With WC, we obtain for GeO₈Si₂Sn (P2/m) (remark: doubtful: it includes the strain energy of another functional's geometry) an E_form of -2.04 eV/atom.